When the Hf-Pd-In compound Hf₂PdIn [P4/mmm] is calculated with r²SCAN, the phonon-limited in-plane resistivity ρ_ab at 300 K is 39.24 micro-ohm cm, the phonon-limited electrical resistivity ρ_c at 300 K is 26.33 micro-ohm cm, the electron-phonon coupling strength λ is 0.581 and the electron mean free path (EMFP) at 300 K is 4.357 nm.
We ran r²SCAN on the V-Ru compound V₅Ru [Cmmm] (biaxially strained by -1.5% in the (100) plane) and found that its density of states within about 0.2 eV of the Fermi energy is 0.889 states/eV per atom, its E_strain is 5.103 meV/atom and its avg. in-plane stress (+ = tension) is -4.566 GPa.
We ran PBEsol on BaSO₄ [I4₁/amd] and found that its static dielectric constant ε_0 is 8. In the lab, BaSO4 (Pnma) shows a static permittivity of 7.62 (principal axis I).
When WMoO4 [R3m] is calculated with rVV10, the directional harmonic mean hole mass ⟨1/m_h*⟩⁻¹ is 0.475 m0, the isotropic shear modulus μ (Hill approximation) is 59.54 GPa, the E_Hill is 150.9 GPa, the second-order elastic constant C11 is 482.0 GPa and the second-order elastic constant C12 is 166.5 GPa.
We ran PBEsol on Bi2Se3 [P21/m] and found that its Debye temperature (elastic) is 136.2 K. In experiments on Bi2Se3 (R-3m), the Debye temperature is 182 K.
When HfNbO4 [I-4m2] (at 4 GPa) is calculated with MACE-MPA-0 (machine-learned potential), the cell volume per atom is 13 Å³/atom.
We ran PET-MAD-S 1.6 (machine-learned potential) on LuGe₂TaO₈ [I4̄] and found that its second-order elastic constant C44 is 71.43 GPa, its Voigt-Reuss-Hill Poisson ratio ν_VRH is 0.311, its longitudinal wave velocity of the polycrystalline aggregate is 6.325 km s⁻¹, its polycrystalline transverse sound velocity is 3.312 km s⁻¹ and its Debye temperature (elastic) is 506.2 K.
When CaGeAs₂O₈ [C2/m] is calculated with PBEsol, the isotropic shear modulus μ (Hill approximation) is 49.34 GPa, the E_Hill is 120.2 GPa, the Voigt-Reuss-Hill Poisson ratio ν_VRH is 0.218, the longitudinal wave velocity of the polycrystalline aggregate is 5.616 km s⁻¹ and the polycrystalline transverse sound velocity is 3.371 km s⁻¹.
We ran r²SCAN on La4Se3O4 [Amm2] (-2.4% biaxial strain in the (010) plane) (remark: doubtful: the k-mesh, or the interpolation on it, may be too coarse) and found that its mean high-frequency relative permittivity is 8.763.
When ordered Ba₀.₂₅Ca₀.₇₅O [P4/mmm] is calculated with CAM-B3LYP+SOC, the bulk elastic modulus is 96 GPa.
We ran rVV10 on the titanium selenide Ti₃Se₂ [I4/mmm] and found that its bulk elastic modulus is 58 GPa.
When the Fe-Co-Ni compound FeCoNi₂ [P4/mmm] (biaxially strained by +2% in the (001) plane) is calculated with PBEsol, the lowest q = 0 optical phonon frequency ν_opt (minus sign if imaginary) is 200.5 cm-1.